Calculated properties

crystal; space group; case; functional; remark; result
CH3CC/W(110) adsorption system; -; -; rev-vdW-DF2; -; "shortest C-W distance (adsorbate C, surface W) 2.01 Å; r_max(C–C), adsorbate-internal bonds 1.52 Å; C-H bond length of the adsorbed species 1.10 Å"
Na single atom + V_S(top) + V_S(bottom), nearest pair, in free-standing 1T-ZrS2 monolayer; -; -; HSE06+rVV10 on r2SCAN+rVV10 geometries; "the same calculation in r2SCAN+rVV10 missed its lab check; the empty opening is metastable; a site away from the opening is lower"; "E_sheet + E_free atom − E_sheet+atom at the most stable site 2.32 eV; ΔE_min (ref. adatom on pristine sheet) 0.13 eV"
trinickel silicide (Ni3Si); Pm-3m; hydrogen trapped by the nickel vacancy, hydrogen with 5 Ni in its first coordination shell; PBEsol on rescaled r2SCAN geometries; not checked against measurements; "interstitial H–vacancy binding energy without zero-point correction (positive = attractive) 0.43 eV; energy released when the vacancy captures an interstitial H atom (positive if exothermic, with r²SCAN zero-point correction) 0.44 eV"
pristine RuAl(110); -; "C atom (bonded to 3 H and N; one of 6 alike) of intact adsorbed HfCp(NMe2)3, surface concentration Γ = 1.00 nm⁻²"; r2SCAN ΔSCF on r2SCAN+rVV10 geometries; "not checked against measurements; partly dissociated, with a bond stretched by over 18%; at best metastable, as a reacted form is lower"; "E_B(C 1s) + Φ(adsorbate-free surface) − E_B(C 1s, C bonded to 3 H and N in gas-phase HfCp(NMe2)3) -0.53 eV; initial-state part of the C 1s shift (relative to C bonded to 3 H and N in gaseous HfCp(NMe2)3, after adding the adsorbate-free surface's work function) 1.56 eV; final-state (screening) part of the C 1s shift (relative to C bonded to 3 H and N in gaseous HfCp(NMe2)3, after adding the adsorbate-free surface's work function) -2.09 eV"